Calculated properties

With scalar-relativistic r²SCAN, we obtain for a pair of neutral Ca and Sr atoms in vacuum (energetically lowest electronic state obtained) a highest occupied molecular orbital energy at a separation of 0.25 Å of -3.16 eV, a highest occupied molecular orbital energy at a separation of 0.3 Å of -3.56 eV, a highest occupied molecular orbital energy at a separation of 0.35 Å of -3.65 eV, a highest occupied molecular orbital energy at a separation of 0.4 Å of -3.48 eV, a highest occupied molecular orbital energy at a separation of 0.45 Å of -3.40 eV and a highest occupied molecular orbital energy at a separation of 0.5 Å of -3.38 eV.

Calculations on the reaction BuSH → SBu* + H* (by S-H scission, opening one of the surface's Si-Si bonds; BuSH = butanethiol) on H-terminated Si(110) (one H per top-layer Si atom) (1.25 nm² of surface per supercell) with ωB97M-V//r²SCAN+rVV10 (remark: r2SCAN+rVV10 missed its lab check on barriers) yield an E$_{a}$ from the adsorbed state of 1.78 eV and a transition-state energy relative to the separated reactants of 1.31 eV.

Calculations on the gas-phase dissociative electron attachment e⁻ + AlH2Me → AlHMe⁻ + H with B2GP-PLYP-D3(BJ)//ωB97X-D3(BJ) (remark: not checked against measurements) yield a thermochemical reaction threshold ΔE(0 K) of 2.71 eV.

With ωB97M-V/SMD//B3LYP-D4 with no outer waters, we obtain for ScF(H$_{2}$O)$_{5}$²⁺ (aq) (geometry: octahedral, multiplicity: 1) an IAO partial charge of Sc of 1.53 e, a Knizia IAO charge on the ligated F atom of -0.57 e, an average net charge per water ligand from IAO population analysis of 0.21 e and a max q$_{IAO}$(H) of 0.451 e.

With r²SCAN+rVV10, we obtain for a C atom (bonded to 2 H, C and Al, and to Mo of the surface) of intact adsorbed AlEt3 on half-monolayer (2×1) phase of O in triply coordinated sites on Mo(110) (coverage 0.89 × 10¹⁴ cm⁻²) (remark: at best metastable, as a reacted form is lower) a length of the shortest carbon–hydrogen bond of 1.10 Å, a C-H bond length (max) of 1.14 Å, a C–C bond length of 1.53 Å, a bond length d(C-Al) of 2.06 Å, a length of the C-Mo bond to the substrate of 2.57 Å and a height h above the top non-H atom of the adsorbate-free slab of 1.5 Å.

Calculations on CH$_{3}$CCH on the Si-terminated (111) surface of NiSi$_{2}$ with detailed balance with unit sticking on rev-vdW-DF2 (remark: this method missed its lab check on binding energies) yield a log₁₀ of the desorption rate coefficient in s⁻¹ at 200 °C of -0.7, a log₁₀ of the desorption rate coefficient in s⁻¹ at 300 °C of 2.5 and a log₁₀ of the desorption rate coefficient in s⁻¹ at 400 °C of 4.7.

With RPBE, we obtain for O at the Ir(111)/TiN(001) coincidence interface (area per solute 1.02 nm², supercell with 16:11 surface cells, rotation angle 4.3°, in-plane strains in TiN of 3.6% and 0.3%) (remark: not checked against measurements; an idealized interface, with no sites tried inside the TiN) an impurity segregation energy from substitutional solution in bulk iridium, energetically most favourable site (negative if bound) of -2.43 eV.

Calculations on the intermediate in the aqueous cleavage of the Ge-H bond of Ge(GeH3)2(OH)-H (a cluster model of germanium) by F⁻ (3 further explicit waters, etchant at 1 mol/L, direct path with no adduct; at this point: with the bond broken and a new group on the center) with ωB97M-V/SMD//B3LYP-D4 yield an IAO partial charge of the central Ge of 0.94 e, an IAO-derived partial atomic charge on the H being displaced of -0.54 e and a Ge–F Wiberg index for the newly created bond of 0.55.